DFT results

Li₃Nb₄VO₁₂ (space group P1)
functional: r2SCAN+U
principal EFG component Vzz at the V site: 1.15 ×10²¹ V/m²
V-site field-gradient asymmetry parameter: 0.31
absolute value of the nuclear quadrupole coupling constant of vanadium: 1.45 MHz
V NQR frequency ν_NQR (highest line): 0.307 MHz

Y₂Ru₃Si (space group R3̄m)
functional: r²SCAN
principal EFG component Vzz at the Y site: 1.38 ×10²¹ V/m²
Y-site field-gradient asymmetry parameter: 0.00
principal EFG component Vzz at the Ru site: -9.00 ×10²¹ V/m²
Ru-site field-gradient asymmetry parameter: 0.77
absolute value of the nuclear quadrupole coupling constant of ruthenium: 100 MHz
Ru NQR frequency ν_NQR (highest line): 27.5 MHz

Ni7Pd2As2 (space group P-1)
functional: r²SCAN
average Bader volume per Ni atom: 10.9 Å3
average Bader volume per Pd atom: 15.3 Å3
average Bader volume per As atom: 13.8 Å3

Ti₂Nb₂Mo₃ (space group C2/m)
functional: r²SCAN
R at λ = 450 nm: 57 %
R at λ = 550 nm: 59 %
R at λ = 633 nm: 62 %
R at λ = 650 nm: 62 %

PbSe (space group Cm)
functional: r2SCAN shifted to the HSE06 gap + spin-orbit coupling
calculated absorption onset energy minus bandgap: 0.14 eV
photon energy at which the direct absorption coefficient reaches 10 μm⁻¹: 1.74 eV
optical absorption coefficient for vertical transitions at a wavelength of 589 nm: 25 per μm
photovoltaic efficiency limit of a 0.5 μm film from direct optical transitions: 27.2 %

Fr₃AlF₆ (space group Fm3̄m)
functional: r²SCAN
r2SCAN band gap without spin-orbit coupling: 6.61 eV

La5ScSe6 (space group C2/m)
functional: r2SCAN+rVV10
occupied Se 4p band centre relative to EF: -4.53 eV

CaMn₂ZrO₆ (space group R3)
functional: r2SCAN+U
formation energy from the elements: -2.8 eV atom⁻¹